Task: estimate the DFT-r2SCAN result for Be diffusion by exchange with a vacancy in Ti3SiC2 (P63/mmc) (occupying the Si lattice site, associated with a missing Si atom).
Answer: Bader charge of Be (at the transition state) -0.03 e, magnetic moment of Be (at the transition state) 0 μB, relaxation volume (at the transition state) 0.2 Å³, shortest Be-Si distance (at the transition state) 2.26 Å and shortest Be-Ti distance (at the transition state) 2.49 Å